First-principles data

We ran DLPNO-CCSD(T)/CBS//B3LYP-D4 plus ωB97M-V/SMD solvation on the aqueous oxidation of the Si-Si bond of Si(OH)3-SiH3 (a cluster model of silicon) by HO2⁻ (no further explicit waters, etchant at 1 mol/L, multistep oxidation) (remark: this method missed its lab check; with so few waters the separated reactants lie too high, so the etchant seems too reactive) and found that its Gibbs energy of the reactant complex relative to the separated reactants (25 °C) is -31.3 kJ/mol, its Gibbs energy of the first transition state relative to the separated reactants (Si-O forms and H transfer, 25 °C) is 3.2 kJ/mol, its Gibbs energy of the intermediate relative to the separated reactants (adduct, 25 °C) is -32.9 kJ/mol, its Gibbs energy of the second transition state relative to the separated reactants (Si-O forms, Si-Si breaks, O-O breaks and H transfer, 25 °C) is -17.6 kJ/mol and its Gibbs energy of the product complex relative to the separated reactants (25 °C) is -585.2 kJ/mol.

We ran LC-ωPBE-D3(BJ)/SMD//B3LYP-D4 on the aqueous cleavage of the Si-O bond of Si(CH3)3-OSiH3 (a cluster model of a low-k organosilicate) by NH2OH (by its O) (3 additional explicit H₂O, etchant at 1 mol L⁻¹, associative reaction path) (remark: this method missed its lab check) and found that its Gibbs energy of the reactant complex relative to the separated reactants (25 °C) is 30.3 kJ/mol, its Gibbs energy of the first transition state relative to the separated reactants (Si-O forms, 25 °C) is 91.9 kJ/mol, its Gibbs energy of the intermediate relative to the separated reactants (adduct, 25 °C) is 87.1 kJ/mol, its Gibbs energy of the second transition state relative to the separated reactants (Si-O breaks, 25 °C) is 110.5 kJ/mol and its Gibbs energy of the product complex relative to the separated reactants (25 °C) is 47.0 kJ/mol.

We ran ωB97M-V/C-PCM//B3LYP-D4 on Al-F cleavage by HF(aq) in AlF₂(H₂O)₃-F (3 additional explicit water molecules, 1 M etchant, pathway in which the metal first binds the incoming group) (remark: this method missed its lab check) and found that its Gibbs energy of the reactant complex relative to the separated reactants (25 °C) is -4.5 kJ/mol, its Gibbs energy of the first transition state relative to the separated reactants (Al-F forms and H transfer, 25 °C) is 21.8 kJ/mol, its Gibbs energy of the intermediate relative to the separated reactants (with the bond whole and a new group other than water on the metal, 25 °C) is -2.0 kJ/mol, its Gibbs energy of the second transition state relative to the separated reactants (Al-F breaks and H transfer, 25 °C) is 22.4 kJ/mol and its Gibbs energy of the product complex relative to the separated reactants (25 °C) is 9.5 kJ/mol.

We ran PBE0-D3(BJ)/SMD//B3LYP-D4 on Ga–O bond cleavage in Ga(OH)₂(H₂O)-OGa(OH)₂(H₂O) (a cluster model of Ga₂O₃) by HBr in aqueous solution (reactants plus 3 explicit H2O, preformed etchant complex conc. 1 M, incoming group attaches to the metal first) (remark: this method missed its lab check; includes the metal's uptake of water; the metal may hold too few waters; forms with a further bridge, which can be much lower, were left out) and found that its Gibbs energy of the reactant complex relative to the separated reactants (25 °C) is -19.0 kJ/mol, its Gibbs energy of the intermediate relative to the separated reactants (with the bond whole and a new group other than water on the metal, 25 °C) is -48.3 kJ/mol, its Gibbs energy of the second transition state relative to the separated reactants (Ga-O breaks, 25 °C) is -9.7 kJ/mol and its Gibbs energy of the product complex relative to the separated reactants (25 °C) is -41.2 kJ/mol.

We ran ωB97M-V/SMD//B3LYP-D4 on aqueous-phase rupture of the Ge–Si linkage in Ge(SiH₃)(OH)₂-SiH₃, a cluster mimicking SiGe, by HF₂⁻ in the presence of NH₄⁺ (3 more waters included explicitly, 1 mol dm⁻³ etchant with its components already associated, proceeds associatively) (remark: this method missed its lab check) and found that its Gibbs energy of the reactant complex relative to the separated reactants (25 °C) is 15.0 kJ/mol, its Gibbs energy of the first transition state relative to the separated reactants (Ge-F forms, 25 °C) is 54.2 kJ/mol, its Gibbs energy of the first intermediate relative to the separated reactants (adduct, 25 °C) is 34.5 kJ/mol, its Gibbs energy of the second transition state relative to the separated reactants (Ge-Si breaks, 25 °C) is 135.1 kJ/mol, its Gibbs energy of the second intermediate relative to the separated reactants (with the bond broken and a new group on the center, 25 °C) is 132.1 kJ/mol and its Gibbs energy of the third transition state relative to the separated reactants (H transfer, 25 °C) is 133.6 kJ/mol.

When the aqueous oxidation of the Ge-Ge bond of Ge(GeH3)2(OH)-GeH3 (a cluster model of germanium) by H2O2 (3 further explicit waters, etchant at 1 mol/L, one-step oxidation) is calculated with PBE0-D3(BJ)/SMD//B3LYP-D4 (remark: this method missed its lab check), the Gibbs energy of the reactant complex relative to the separated reactants (25 °C) is 18.4 kJ/mol, the Gibbs energy of the transition state relative to the separated reactants (2 Ge-O bonds form, Ge-Ge breaks, O-O breaks and 2 H transfers, 25 °C) is 134.1 kJ/mol and the Gibbs energy of the product complex relative to the separated reactants (25 °C) is -337.2 kJ/mol.

We ran ωB97M-V/SMD//B3LYP-D4 on the splitting of Y(OH)F(H₂O)-OY(OH)₂(H₂O) (Y₂O₃ model cluster) at the Y–O bond by H₂O₂ (its O–O bond remaining unbroken) under aqueous conditions (3 additional explicit water molecules, 1 M etchant, pathway in which the metal first binds the incoming group) (remark: this method missed its lab check; includes the metal's uptake of water; the metal may hold too few waters; forms with a further bridge, which can be much lower, were left out) and found that its Gibbs energy of the reactant complex relative to the separated reactants (25 °C) is -54.6 kJ/mol, its Gibbs energy of the first transition state relative to the separated reactants (Y-O forms and H transfer, 25 °C) is -39.4 kJ/mol, its Gibbs energy of the intermediate relative to the separated reactants (with the bond whole and a new group other than water on the metal, 25 °C) is -88.1 kJ/mol, its Gibbs energy of the second transition state relative to the separated reactants (Y-O breaks, 25 °C) is -46.1 kJ/mol and its Gibbs energy of the product complex relative to the separated reactants (25 °C) is -49.3 kJ/mol.

When the aqueous cleavage of the Si-O bond of SiF2-O in the ring SiF2O(SiH2O)3 (a cluster model of SiO2) by acid hydrolysis with H3O⁺ (3 additional explicit H₂O, etchant at 1 mol L⁻¹, associative reaction path) is calculated with PBE0-D3(BJ)/SMD//B3LYP-D4 (remark: this method missed its lab check; probably too high, as the hydronium must stay beside the bond), the Gibbs energy of the reactant complex relative to the separated reactants (25 °C) is 39.1 kJ/mol, the Gibbs energy of the first transition state relative to the separated reactants (Si-O forms, 25 °C) is 78.1 kJ/mol, the Gibbs energy of the first intermediate relative to the separated reactants (adduct, 25 °C) is 70.8 kJ/mol, the Gibbs energy of the second transition state relative to the separated reactants (H transfer, 25 °C) is 79.9 kJ/mol, the Gibbs energy of the second intermediate relative to the separated reactants (adduct, 25 °C) is 73.5 kJ/mol and the Gibbs energy of the third transition state relative to the separated reactants (H transfer, 25 °C) is 76.6 kJ/mol.